Task: estimate the r2SCAN result for a vacancy–C defect pair (V$_\text{N}$–C$_\text{N}$) in β-trisilicon tetranitride (ground-state configuration in each charge state) (remark: not checked against measurements).
Answer: lowest principal value of the elastic dipole (positive if it expands the crystal) (charge 0) 0.2 eV, middle principal value of the elastic dipole (positive if it expands the crystal) (charge 0) 0.9 eV and highest principal value of the elastic dipole (positive if it expands the crystal) (charge 0) 3.1 eV

Q: What does r2SCAN give for a F–C defect pair (F$_\text{O}$–C$_\text{Si}$) in α-quartz silicon(IV) oxide (ground-state configuration in each charge state) (remark: the supercell may bias an open shell's anisotropy; not checked against measurements)?
A: The lowest principal value of the elastic dipole (positive if it expands the crystal) (charge 0) is -4.9 eV, the middle principal value of the elastic dipole (positive if it expands the crystal) (charge 0) is -3.6 eV and the highest principal value of the elastic dipole (positive if it expands the crystal) (charge 0) is 6.4 eV.

Q: What does r2SCAN give for an O vacancy in sinoite (disilicon dinitride oxide) (ground-state configuration in each charge state) (remark: the supercell may bias an open shell's anisotropy; not checked against measurements)?
A: The lowest principal value of the elastic dipole (positive if it expands the crystal) (charge -1, Fermi level at the valence band top) is -12.7 eV, the middle principal value of the elastic dipole (positive if it expands the crystal) (charge -1, Fermi level at the valence band top) is -1.6 eV and the highest principal value of the elastic dipole (positive if it expands the crystal) (charge -1, Fermi level at the valence band top) is 1.2 eV.

Q: What does HSE06 give for a vacancy–P defect pair (V$_\text{C}$–P$_\text{Si}$) in 4H-carborundum (ground-state configuration in each charge state) (remark: not checked against measurements)?
A: The lowest principal value of the elastic dipole (positive if it expands the crystal) (charge 0) is -19.7 eV, the middle principal value of the elastic dipole (positive if it expands the crystal) (charge 0) is -2.9 eV and the highest principal value of the elastic dipole (positive if it expands the crystal) (charge 0) is 12.0 eV.